Computed values

Calculations on an In atom (bonded to 5 O at 2.06 to 2.18 Å) in amorphous In-Ga mixed oxide with a molar In-to-Ga ratio of 2:1 (quenched structure 6, no defects) with LAK on r2SCAN geometries (remark: such values missed their lab check, which had only other elements; a learned potential made the glass) yield a nuclear quadrupole interaction constant C_Q(¹¹⁵In) of -175 MHz.

Calculations on an O atom (bonded to 3 Ga; 2.79 Å from the defect) at an O vacancy (charge 0; the missing O was bonded to 3 Ga; nearest metals Ga at 1.5 Å, Ga at 1.6 Å, Ga at 2.6 Å, In at 3.1 Å and Ga at 3.4 Å) in amorphous In-Ga oxide (In:Ga = 1:2) with LAK on r2SCAN geometries (remark: such values missed their lab check; a learned potential made the glass) yield an oxygen-17 quadrupolar coupling C_Q of 5.70 MHz.

Calculations on the P_In-O_P associate in zinc-blende indium phosphide (space group F-43m, cubic) (charge +1, atom: P with 3 P at 2.25 Å, part of the defect) with PBEsol ΔSCF on r2SCAN geometries (remark: such values missed their lab check, which had only other elements; one k-point can split like atoms by about 0.3 eV) yield an EB(P 2p) − EB(P 2p, perfect crystal) of 1.85 eV.

With TASK, we obtain for a Si vacancy with added H near the interface of SiO2 on Si(001) (model 3) (located in Si, interface 1 at a distance of 3.4 Å) (remark: one site in one model; one charge is only metastable; includes a wider rearrangement of the stack; its rebonding leaves an atom further out short of a bond; the same calculation in HSE06 missed its lab check) a +1/0 CTL with respect to the VBM of Si of -0.46 eV.

Calculations on the protonolysis reaction BCl3(g) + CH3C(O)OH(g) → BCl2OC(CH3)(O)(g) + HCl(g) with r2SCAN-D4//ωB97X-D3(BJ) yield a ΔrH(298 K) of -15.0 kJ mol⁻¹.

Calculations on the V_C-O_C associate in 4H-silicon carbide (first defect on the hexagonal (h) and second on the cubic (k) C site, net magnetic moment 0 μB when the charge is +2 and 1 μB when it is +1) with HISS (remark: this method missed its lab check) yield a transition level ε(2+/+) measured from the VBM of 1.59 eV and a transition level ε(2+/+) measured down from the CBM of 2.09 eV.

With r2SCAN+rVV10, we obtain for layered hexagonal GaN co-doped with 8.33 cat% Sr and 8.33 cat% Si, held flat (stress-free, Ga40Sr4Si4N48 SQS supercell, one configuration) an average Bader charge per Ga atom of 1.67 e, an average Bader charge per Sr atom of 1.41 e, an average Bader charge per Si atom of 3.11 e and an average Bader charge per N atom of -1.77 e.

Calculations on an ordered monolayer of the phosphonic acid C6H6F9O3P (R-PO(OH)2 → RPO3H* + ½ H2, R = 1H,1H,2H,2H-perfluorohexyl) on bare Ru(0001) (2.27 molecules per nm², 1 per cell) with BEEF-vdW on rev-vdW-DF2 geometries (remark: this kind of calculation missed its lab check; such changes were mostly too negative) yield a ΔΦ of -1.55 eV.

With r2SCAN on r2SCAN+rVV10 geometries, we obtain for the adsorbed product of the step SiH4 → SiH3* + H* on clean Cu(110) (adsorbate coverage of 0.93 per nm²) (remark: the product may have lower forms) a work function with the adsorbate present of 4.53 eV.

Calculations on C on O's site next to a vacancy of O in alpha-Al2O3 (space group R-3c) (net spin 0 μB at charge +2 and 1 μB at charge +1, in a metastable form at charge +2) with HISS (remark: a lower electronic state was found; one vibration describes it poorly; such values missed their lab check) yield a Huang–Rhys factor in charge state +2, starting from the geometry of charge state +1 of 30, an effective harmonic phonon energy of the q = +2 potential energy curve in the +2/+1 configuration coordinate diagram of 41 meV, a Huang–Rhys factor in charge state +1, starting from the geometry of charge state +2 of 67, an effective harmonic phonon energy of the q = +1 potential energy curve in the +2/+1 configuration coordinate diagram of 51 meV and a luminescence band width at 0 K for capture of a hole by the defect with charge +1 of 0.55 eV.

Calculations on the removal of one surface atom as GeF(g) on Ge(100)-(2×1) slab, one OH plus one H per dimer, every OH on the same row side, after F substitution of 1.6 OH per square nanometre (1.28 nm² surface cell) with HSE06//r2SCAN+rVV10 (remark: not checked against measurements; an upper bound) yield a removal energy of the most easily removed site found, with surface species providing any ligands of 4.75 eV.

Calculations on the Σ5 (310)[001] symmetric tilt coincidence-site-lattice boundary in CsCl-type IrAl with Ag occupying the Ir site (1 solute atom per 0.85 nm²) with r2SCAN (remark: not checked against measurements) yield a ΔW_sep per solute atom (Rice-Wang), as-cleaved solute site, negative for embrittlement of -0.90 eV, a Δ(2γ_int), solute left at its as-cleaved site of -0.17 J m⁻² and a free-surface segregation energy ΔE_seg^FS in IrAl, relative to the solute on a substitutional bulk site, with the solute where cleavage leaves it (negative = segregation favored) of -1.77 eV.